DFT results

PBEsol predicts that a neutral O-site vacancy (next to 2 Fe) in Pb$_2$FeNbO$_6$ (lead iron niobium oxide) in Amm2, no. 38 (30-atom supercell) (remark: not the ground state; doubtful) has a cell spin magnetic moment of 10.9 Bohr magnetons.
LDA gives a (100) film of intermetallic YNi$_2$Zn$_4$ (slab thickness of about 10 Å, indexed in the ordered cell, Zn atoms nearest the surface replaced with Hg) a WF of 4.69 eV.